Computed values

Ge24Te76 glass
functional: r²SCAN+D3
remark: a learned potential made the glass
formation energy: 0.0637 eV/atom

77.3SiO2–22.7La2O3 glass (mol%)
functional: DFT-r2SCAN
remark: a learned potential made the glass
formation energy: -3.225 eV/atom

52.6SrO–20.5Al2O3–19.2SiO2–7.7La2O3 glass (mol%)
functional: DFT-r2SCAN
remark: a learned potential made the glass
formation energy: -3.227 eV/atom

Ge40S37.2Se22.8 glass
functional: r²SCAN+D3
remark: a learned potential made the glass
formation energy: -0.225 eV/atom

85.7SiO2–14.3La2O3 glass (mol%)
functional: DFT-r2SCAN
remark: a learned potential made the glass
formation energy: -3.108 eV/atom

Si0.84Sr0.16O1.271N0.38 glass
functional: DFT-r2SCAN
remark: a learned potential made the glass
formation energy: -2.49 eV/atom

As47Ge11.5Se36.5S5 glass
functional: r²SCAN+D3
remark: a learned potential made the glass
formation energy: -0.0248 eV/atom

53SiO2–47MgO glass (mol%)
functional: DFT-r2SCAN
remark: a learned potential made the glass
formation energy: -2.921 eV/atom